| Compound | System | Theory | Remark | Log10 of an upper bound on the total one-step unimolecular decomposition rate in s⁻¹ (100 °C) | Log10 of an upper bound on the total one-step unimolecular decomposition rate in s⁻¹ (200 °C) | Log10 of an upper bound on the total one-step unimolecular decomposition rate in s⁻¹ (300 °C) | Log10 of an upper bound on the total one-step unimolecular decomposition rate in s⁻¹ (400 °C) | Temperature at which an upper bound on the total one-step unimolecular decomposition rate reaches 0.01 s⁻¹ [°C] |
|---|---|---|---|---|---|---|---|---|
| gaseous Mo(CH2CHCH2)Cp(CO)2 | 10 Pa in N2 carrier gas at 100 Pa | unimolecular rate theory on ωB97M(2)//PBE0-D3(BJ) | the same calculation in ωB97M-V missed its lab check on main-group rates; a ground state's spin is unsure | -10.2 | -4.1 | -0.2 | 2.6 | 250 |